Q: What does DFT-HSE06 give for interstitial P in Al7BN8 (Cm)?
A: The emission bandwidth at 300 K for hole capture by a center of charge 0 is 0.78 eV.

Task: estimate the r²SCAN with HSE06 band edges result for the point defect F$_\text{O}$ in α-Mg$_2$V$_2$O$_7$ (P2$_1$/c) (4e site (0.32, 0.63, 0.65)) (remark: further charges may be stable).
Answer: emission bandwidth at 300 K for hole capture by a center of charge 0 0.71 eV

Q: What does r²SCAN+rVV10 give for Hf3Te2 (I4/mmm)?
A: The relaxation strain of the exfoliated layer is 0.0 %, the interlayer distance in the bulk crystal is 9.13 Å and the closest atomic contact between neighboring layers is 4.03 Å.

Task: estimate the DFT-r2SCAN result for anticotunnite Li$_2$O(101) (outermost layer Li$_2$O, subsurface Li) (remark: The electron affinity lies outside the usual range, so it may be wrong).
Answer: bulk CBM minus lowest unoccupied surface-state energy 4.63 eV and mean in-plane tensile surface stress -0.8 N/m

Task: estimate the DFT-r2SCAN result for L12 Fe$_3$Pt(110) (outermost layer FePt, subsurface 2 Fe and, on the other side, outermost layer 2 Fe, subsurface FePt).
Answer: averaged surface energy E$_{surf}$ 2.15 J/m2 and mean direction-averaged surface stress (tensile positive) 0.9 N/m

Q: What does DD-RSH-CAM give for the point defect O$_\text{i}$ in α-NdB$_3$O$_6$ (remark: further charges may be stable; 4f levels left out)?
A: The ε(0/2-) − E$_v$ is 3.59 eV and the E$_c$ − ε(0/2-) is 5.99 eV.

Task: estimate the r²SCAN+rVV10 result for CrTeSe (C2/m).
Answer: Fermi-level DOS including spin-orbit effects 0.48 per eV per atom

Task: estimate the r²SCAN+rVV10 result for Ba$_2$Sb(101) (I4/mmm) (outermost layer a half layer of Ba, subsurface Ba and Sb).
Answer: mean in-plane tensile surface stress 0.8 N/m

Task: estimate the DFT-HSE06 result for interstitial Si in 2H-WS2 (P63/mmc).
Answer: ε(2+/+) − E$_v$ 0.90 eV and E$_c$ − ε(2+/+) 0.69 eV

Task: estimate the DD-RSH-CAM result for the point defect Li$_\text{Zn}$ in ordered Cd$_{0.8}$Zn$_{0.2}$S (R3m).
Answer: ε(+/-) − E$_v$ 0.84 eV and E$_c$ − ε(+/-) 1.94 eV

Q: What does r²SCAN+U give for the (010) surface of SrCrF6 (C2/m) (ending in 2 F over SrCrF2)?
A: The bulk CBM minus lowest unoccupied surface-state energy is 0.17 eV and the mean in-plane tensile surface stress is 1.1 N/m.

Q: What does r²SCAN with HSE06 band edges give for Si on Be's site in Be2Si2As3P (C2) (in the growth that favours it most) (remark: further charges may be stable)?
A: The ΔH$_f$ (E$_F$ = E$_{VBM}$ + E$_g$/2) is 1.17 eV.

Q: What does r²SCAN with HSE06 band edges give for the point defect N$_\text{O}$ in orthorhombic SrBi$_2$Nb$_2$O$_9$ (on the 8b lattice site at 0.08, 0.48, 0.2) (remark: further charges may be stable)?
A: The ε(3+/-) − E$_v$ is 1.36 eV and the E$_c$ − ε(3+/-) is 2.28 eV.

Q: What does r²SCAN with HSE06 band edges give for Sr vacancy in Sr2CaO3 (P-3m1)?
A: The ε(-/2-) − E$_v$ is 1.30 eV and the E$_c$ − ε(-/2-) is 3.57 eV.

Q: What does DFT-r2SCAN give for CuSi$_2$P$_3$ (Cc)?
A: The formation energy per atom is -0.28 eV/atom.

Q: What does DFT-r2SCAN give for LaOBr(001) (P4/nmm) (outermost layer Br, subsurface La)?
A: The surface energy γ is 0.09 J/m2.